Calculated properties

formula	space group	system	functional	remark	result
BaAg₂Si₂	I4/mmm, tetragonal	biaxially strained by +2% in the (110) plane	HSE	-	density of states N(E) averaged over approximately E_F ± 0.2 eV 0.311 states/eV per atom; strain energy per atom 7.198 meV per atom; mean in-plane stress σ_∥ (positive = tensile) 2.456 GPa
Ba₂Ag₃Ga	Pmm2, orthorhombic	-	AM05	-	density of states N(E) averaged over approximately E_F ± 0.2 eV 0.591 states/eV per atom
V₂Pd₂C	R3̄m, rhombohedral	-	HSE	-	density of states N(E) averaged over approximately E_F ± 0.2 eV 0.676 states/eV per atom
PrRhSi	P4/nmm, tetragonal	-	HSE	-	density of states N(E) averaged over approximately E_F ± 0.2 eV 0.466 states/eV per atom; spin polarisation in the vicinity of the Fermi level 70.97 %; maximum atom-resolved spin moment 2.080 μB
MoPd2	Immm	-	r²SCAN	-	density of states N(E) averaged over approximately E_F ± 0.2 eV 0.659 states/eV per atom; mean Fermi speed 4.797 10⁵ m/s; intraband plasma frequency ω_p (isotropic average) 5.633 eV; bulk resistivity × MFP, directional mean 8.670 10⁻¹⁶ Ω m²
Ta₃Cu₂Al₃	P3m1, trigonal	-	vdW-DF	-	density of states N(E) averaged over approximately E_F ± 0.2 eV 0.436 states/eV per atom
Zr₂CuAs₄	P4̄m2, tetragonal	+1.5% (001) biaxial strain, out-of-plane dimension fixed	r2SCAN+SOC	-	density of states N(E) averaged over approximately E_F ± 0.2 eV 0.217 states/eV per atom; strain energy per atom 7.063 meV per atom; mean in-plane stress σ_∥ (positive = tensile) 3.979 GPa
In₂Al₂N₃Sb	Pm, monoclinic	-	r²SCAN	-	density of states N(E) averaged over approximately E_F ± 0.2 eV 0.120 states/eV per atom
Nb₂Cu₃	Immm, orthorhombic	-	r2SCAN+SOC	-	density of states N(E) averaged over approximately E_F ± 0.2 eV 0.695 states/eV per atom
MoIr	Amm2, orthorhombic	-	r²SCAN	-	density of states N(E) averaged over approximately E_F ± 0.2 eV 0.702 states/eV per atom
Ti₄GePN₂	P6̄m2, hexagonal	using the V₄GePN₂ cell parameters	WC	-	density of states N(E) averaged over approximately E_F ± 0.2 eV 0.383 states/eV per atom
SrAgIn	Imm2	-	GGA-PBEsol	-	density of states N(E) averaged over approximately E_F ± 0.2 eV 0.544 states/eV per atom; G_H 20.62 GPa; isotropic Young's modulus in the Voigt–Reuss–Hill (VRH) scheme 53.93 GPa; intraband plasma frequency ω_p (isotropic average) 3.446 eV; bulk resistivity × MFP, directional mean 23.08 10⁻¹⁶ Ω m²; Poisson's ratio (Hill) 0.308
CaYPdAg	F4̄3m, cubic	-	rev-vdW-DF2	-	density of states N(E) averaged over approximately E_F ± 0.2 eV 0.634 states/eV per atom; mean Fermi speed 6.264 10⁵ m/s
In₅NAs₃Sb	R3m, rhombohedral	at 1 GPa	HSE	-	density of states N(E) averaged over approximately E_F ± 0.2 eV 0.071 states/eV per atom
Zr₂FeRh	P4/mmm, tetragonal	-	AM05	-	density of states N(E) averaged over approximately E_F ± 0.2 eV 0.712 states/eV per atom; mean Fermi speed 3.972 10⁵ m/s; spin polarisation in the vicinity of the Fermi level 30.22 %; maximum atom-resolved spin moment 0.991 μB
ScS (scandium monosulfide)	P6̄m2, hexagonal	using the ScSe cell parameters	r²SCAN	-	density of states N(E) averaged over approximately E_F ± 0.2 eV 1.486 states/eV per atom; mean Fermi speed 2.040 10⁵ m/s
LaScOs	P4/nmm, tetragonal	-	HSE	-	density of states N(E) averaged over approximately E_F ± 0.2 eV 0.512 states/eV per atom
CoIn₂	I4/mcm, tetragonal	-	LDA	doubtful	density of states N(E) averaged over approximately E_F ± 0.2 eV 0.725 states/eV per atom
ZrRhPdAg	Pmmm, orthorhombic	-	HSE	-	density of states N(E) averaged over approximately E_F ± 0.2 eV 0.160 states/eV per atom; mean Fermi speed 4.858 10⁵ m/s; G_H 79.03 GPa; isotropic Young's modulus in the Voigt–Reuss–Hill (VRH) scheme 206.0 GPa; Poisson's ratio (Hill) 0.303; longitudinal sound velocity v_l (polycrystalline) 5.170 km/s
costibite cobalt antimony sulfide	Pmn2₁, orthorhombic	-	r²SCAN	-	density of states N(E) averaged over approximately E_F ± 0.2 eV 0.068 states/eV per atom
Co2LiSn	Fm-3m	on the lattice of Co2FeSn	r2SCAN+rVV10	-	density of states N(E) averaged over approximately E_F ± 0.2 eV 0.510 states/eV per atom; mean Fermi speed 4.491 10⁵ m/s; maximum atom-resolved spin moment 0.000 μB
Zr₂RuSi₂	Immm, orthorhombic	-0.5% [001] uniaxial strain	GGA-PBEsol	-	density of states N(E) averaged over approximately E_F ± 0.2 eV 0.569 states/eV per atom; strain energy per atom 0.366 meV per atom; uniaxial tensile stress (negative in compression) -1.430 GPa
HfZrN2	I41/amd	-	AM05	-	density of states N(E) averaged over approximately E_F ± 0.2 eV 0.304 states/eV per atom
HfZrAuAg	P4mm	-	r2SCAN+SOC	-	density of states N(E) averaged over approximately E_F ± 0.2 eV 0.512 states/eV per atom; mean Fermi speed 4.650 10⁵ m/s